First-principles data

r2SCAN with HSE06 band edges predicts that an antimony dopant on a gallium site in luzonite Ga0.75Al0.25As [#215] (ordered phase of the alloy) (remark: such peaks were too low in GaN) has a vertical emission energy for radiative electron capture by the +2 state of 0.80 eV.
r2SCAN+rVV10 with HSE06 band edges predicts that a platinum dopant on a gallium site in ordered Ga0.5Al0.5Sb [#115] (ordered phase of the alloy) (remark: a lower state may be missing; such peaks were too low in GaN) has a luminescence peak if a centre of charge -1 captures a hole radiatively of 0.49 eV.
r2SCAN with HSE06 band edges gives C on Zn's site in MgZn3Se4 [P-43m] (an ordered alloy) (remark: such peaks were too low in GaN) a luminescence peak if a centre of charge 0 captures a hole radiatively of 0.81 eV.
r2SCAN with HSE06 band edges + a polaron self-interaction correction gives a lithium dopant on an aluminum site in ordered Sc0.125Al0.875N [#8] (ordered alloy, Wyckoff position 2a, coordinated by 4 N at an average distance of 1.91 Å) (remark: a lower state may be missing; such peaks were too low in GaN) a vertical emission energy for radiative electron capture by the -1 state of 2.72 eV.